Simulation summary

r²SCAN run on AuCuSb (P4/nmm, No. 129) finished: Fermi-level DOS projected onto Cu 3d orbitals (per eV per Cu atom) = 0.14, Fermi-level DOS projected onto Au 5d orbitals (per eV per Au atom) = 0.12, Fermi-level DOS projected onto Sb 5s orbitals (per eV per Sb atom) = 0.052, Fermi-level DOS projected onto Sb 5p orbitals (per eV per Sb atom) = 0.62
r²SCAN run on PtNiMnNb (Pmmm, No. 47) finished: Fermi-level DOS projected onto Nb 4d orbitals (per eV per Nb atom) = 0.37, Fermi-level DOS projected onto Mn 3d orbitals (per eV per Mn atom) = 0.27, Fermi-level DOS projected onto Ni 3d orbitals (per eV per Ni atom) = 0.31, Fermi-level DOS projected onto Pt 5d orbitals (per eV per Pt atom) = 0.15
r²SCAN run on CaPt2AuO6 (Cmmm) finished: Fermi-level DOS projected onto Ca 3d orbitals (per eV per Ca atom) = 0.030, Fermi-level DOS projected onto Pt 5d orbitals (per eV per Pt atom) = 0.49, Fermi-level DOS projected onto Au 5d orbitals (per eV per Au atom) = 0.26, Fermi-level DOS projected onto O 2p orbitals (per eV per O atom) = 0.12
r²SCAN run on ScFe4Ga8 (I4/mmm) finished: Fermi-level DOS projected onto Sc 3d orbitals (per eV per Sc atom) = 0.72, Fermi-level DOS projected onto Fe 3d orbitals (per eV per Fe atom) = 0.88, Fermi-level DOS projected onto Ga 4s orbitals (per eV per Ga atom) = 0.035, Fermi-level DOS projected onto Ga 4p orbitals (per eV per Ga atom) = 0.16
r²SCAN run on AlGa2Pd8 (C2/m, No. 12) finished: Fermi-level DOS projected onto Pd 4d orbitals (per eV per Pd atom) = 0.26, Fermi-level DOS projected onto Ga 4s orbitals (per eV per Ga atom) = 0.093, Fermi-level DOS projected onto Ga 4p orbitals (per eV per Ga atom) = 0.35, Fermi-level DOS projected onto Al 3p orbitals (per eV per Al atom) = 0.31
r²SCAN+rVV10 run on La4Sb2AsN2 (C2/m, No. 12) finished: Fermi-level DOS projected onto N 2p orbitals (per eV per N atom) = 0.21
r²SCAN+rVV10 run on InZr2S4 (P2/m) finished: Fermi-level DOS projected onto In 5s orbitals (per eV per In atom) = 0.034, Fermi-level DOS projected onto In 5p orbitals (per eV per In atom) = 0.24, Fermi-level DOS projected onto Zr 4d orbitals (per eV per Zr atom) = 0.83, Fermi-level DOS projected onto S 3p orbitals (per eV per S atom) = 0.095
r²SCAN+rVV10 run on V2PdTe6 (C2/m, No. 12) finished: Fermi-level DOS projected onto Pd 4d orbitals (per eV per Pd atom) = 0.088, Fermi-level DOS projected onto V 3d orbitals (per eV per V atom) = 1.72, Fermi-level DOS projected onto Te 5s orbitals (per eV per Te atom) = 0.010, Fermi-level DOS projected onto Te 5p orbitals (per eV per Te atom) = 0.33
r²SCAN+rVV10 run on AlMgAg2Se4 (I-4, No. 82) finished: Fermi-level DOS projected onto Ag 4d orbitals (per eV per Ag atom) = 0.80, Fermi-level DOS projected onto Al 3p orbitals (per eV per Al atom) = 0.049, Fermi-level DOS projected onto Se 4p orbitals (per eV per Se atom) = 1.36
r²SCAN run on Au2LaSb (Pmmn, No. 59) finished: Fermi-level DOS projected onto La 5d orbitals (per eV per La atom) = 0.50, Fermi-level DOS projected onto La 4f orbitals (per eV per La atom) = 0.10, Fermi-level DOS projected onto Au 5d orbitals (per eV per Au atom) = 0.050, Fermi-level DOS projected onto Sb 5s orbitals (per eV per Sb atom) = 0.044, Fermi-level DOS projected onto Sb 5p orbitals (per eV per Sb atom) = 0.35
r²SCAN run on In2RhZr6 (P-62m, No. 189) finished: Fermi-level DOS projected onto Zr 4d orbitals (per eV per Zr atom) = 1.17, Fermi-level DOS projected onto Rh 4d orbitals (per eV per Rh atom) = 0.29, Fermi-level DOS projected onto In 5s orbitals (per eV per In atom) = 0.024, Fermi-level DOS projected onto In 5p orbitals (per eV per In atom) = 0.31
r²SCAN run on ZnPt3B (R-3m, No. 166) finished: Fermi-level DOS projected onto Pt 5d orbitals (per eV per Pt atom) = 0.14, Fermi-level DOS projected onto Zn 3d orbitals (per eV per Zn atom) = 0.002, Fermi-level DOS projected onto B 2p orbitals (per eV per B atom) = 0.16